* scandium copper germanide (ScCuGe) (space group P-62m): r²SCAN electron-phonon coupling strength 0.11, relative contribution of the three lowest phonon branches to λ 17 %, Tc 0.00 K, Tc (anisotropic) 0.00 K, electronic heat capacity coefficient renormalised by electron-phonon coupling 1.2 mJ/(K² mol of formula units), density of states at the Fermi level for both spins 0.15 per eV per atom
* Ba2PtIrN2 (space group Pmmm): PBEsol + spin-orbit coupling electron-phonon coupling strength 0.12, relative contribution of the three lowest phonon branches to λ 25 %, Tc 0.00 K, Tc (anisotropic) 0.00 K, electronic heat capacity coefficient renormalised by electron-phonon coupling 4.7 mJ/(K² mol of formula units), density of states at the Fermi level for both spins 0.30 per eV per atom